Simulation summary

At the HSE level, orthorhombic Cu₂MgSiTeS₃ [Pmn2₁] shows a mass per unit volume of 4.024 g cm⁻³, a mean nearest-neighbour (NN) spacing of 2.276 Å, a unit-cell edge length a of 7.821 Å, a length of lattice vector b of 6.536 Å, a c of 6.510 Å and an average nearest-neighbor distance around S (CN = 4) of 2.331 Å.